MeOH adsorbed on bare 4H-SiC(11-20), intact molecule, surface coverage 0.93 nm^-2 / r2SCAN+rVV10 (remark: at best metastable, as a reacted form is lower in r2SCAN+rVV10) / deformation energy of the surface: 0.31 eV / adsorbate strain energy (distortion/interaction analysis): 0.19 eV / E_int between the deformed adsorbate and surface: -2.28 eV / nonlocal correlation contribution to the adsorption energy (dispersion): -0.22 eV / ΔZPE_ads: 0.04 eV / harmonic wavenumber of the highest-frequency adsorbate mode: 3164 cm^-1
EtSH adsorbed on α-cristobalite SiO2(101) with 4.9 Cl per nm², intact molecule, surface coverage 0.61 nm^-2 / r2SCAN+rVV10 / deformation energy of the surface: 0.02 eV / adsorbate strain energy (distortion/interaction analysis): 0.00 eV / E_int between the deformed adsorbate and surface: -0.31 eV / nonlocal correlation contribution to the adsorption energy (dispersion): -0.23 eV
AsH3 adsorbed on fluorinated rutile SnO2(110), with 4.7 terminal F and 4.7 bridging F per nm², coverage 0.78 per nm², intact / r2SCAN+rVV10 / deformation energy of the surface: 0.02 eV / adsorbate strain energy (distortion/interaction analysis): 0.04 eV / E_int between the deformed adsorbate and surface: -0.44 eV / nonlocal correlation contribution to the adsorption energy (dispersion): -0.16 eV / ΔZPE_ads: 0.04 eV / harmonic wavenumber of the highest-frequency adsorbate mode: 2271 cm^-1
SiMe3Cl adsorbed on GaN(0001), with H on three in four of the top Ga atoms, intact molecule, surface coverage 0.95 nm^-2 / r2SCAN+rVV10 (remark: the slab has an unscreened polarization field; at best metastable, as a reacted form is lower in r2SCAN+rVV10; a bond of the surface opens) / deformation energy of the surface: 0.29 eV / adsorbate strain energy (distortion/interaction analysis): 0.08 eV / E_int between the deformed adsorbate and surface: -1.41 eV / nonlocal correlation contribution to the adsorption energy (dispersion): -0.45 eV
SiMe3(NHSiMe3) adsorbed on hydroxylated bixbyite In2O3(111), with 3.4 bridging OH per nm², intact molecule, surface coverage 0.56 nm^-2 / r2SCAN+rVV10 / deformation energy of the surface: 0.02 eV / adsorbate strain energy (distortion/interaction analysis): 0.07 eV / E_int between the deformed adsorbate and surface: -1.11 eV / nonlocal correlation contribution to the adsorption energy (dispersion): -0.53 eV
AlMe2(OiPr) adsorbed on aminated monoclinic HfO2(001), with 3.8 bridging NH2 and 3.8 bridging OH per nm², intact molecule, surface coverage 0.95 nm^-2 / r2SCAN+rVV10 (remark: the surface is metastable, as it has a lower form) / deformation energy of the surface: 0.67 eV / adsorbate strain energy (distortion/interaction analysis): 1.01 eV / E_int between the deformed adsorbate and surface: -4.13 eV / nonlocal correlation contribution to the adsorption energy (dispersion): -0.63 eV
Ru(C5H5)2/GaSb(110) (clean surface), intact molecule, surface coverage 0.63 nm^-2 / r2SCAN+rVV10 / deformation energy of the surface: 0.05 eV / adsorbate strain energy (distortion/interaction analysis): 0.02 eV / E_int between the deformed adsorbate and surface: -0.74 eV / nonlocal correlation contribution to the adsorption energy (dispersion): -0.45 eV
acetylacetone (enol) adsorbed on GaAs(110), with one OH on each top Ga and one H on each top As, intact molecule, surface coverage 0.74 nm^-2 / r2SCAN+rVV10 (remark: the surface is metastable, as it has a lower form) / deformation energy of the surface: 0.10 eV / adsorbate strain energy (distortion/interaction analysis): 0.02 eV / E_int between the deformed adsorbate and surface: -0.94 eV / nonlocal correlation contribution to the adsorption energy (dispersion): -0.30 eV
Ru(η5-C5H5)2 adsorbed on clean Mo(110), intact molecule, surface coverage 0.89 nm^-2 / r2SCAN+rVV10 (remark: partly dissociated, with a bond stretched by over 18%) / deformation energy of the surface: 0.37 eV / adsorbate strain energy (distortion/interaction analysis): 7.68 eV
octafluorocyclobutane adsorbed on chlorinated rutile TiO2(110), with 2.6 terminal Cl and 2.6 bridging Cl per nm², intact molecule, surface coverage 0.87 nm^-2 / r2SCAN+rVV10 / deformation energy of the surface: 0.03 eV / adsorbate strain energy (distortion/interaction analysis): 0.03 eV / E_int between the deformed adsorbate and surface: -0.75 eV / nonlocal correlation contribution to the adsorption energy (dispersion): -0.48 eV
InMe3 adsorbed on Pt(111), with a quarter layer of O in fcc hollows (2×2), intact molecule, surface coverage 0.94 nm^-2 / r2SCAN+rVV10 (remark: at best metastable, as a reacted form is lower in r2SCAN+rVV10) / deformation energy of the surface: 0.01 eV / adsorbate strain energy (distortion/interaction analysis): 0.12 eV / E_int between the deformed adsorbate and surface: -1.27 eV / nonlocal correlation contribution to the adsorption energy (dispersion): -0.64 eV
N2H4 adsorbate on a bare hexagonal La2O3(0001) slab, intact molecule, surface coverage 0.83 nm^-2 / r2SCAN+rVV10 / deformation energy of the surface: 0.04 eV / adsorbate strain energy (distortion/interaction analysis): 0.01 eV / E_int between the deformed adsorbate and surface: -0.91 eV / nonlocal correlation contribution to the adsorption energy (dispersion): -0.17 eV / ΔZPE_ads: 0.06 eV / harmonic wavenumber of the highest-frequency adsorbate mode: 3535 cm^-1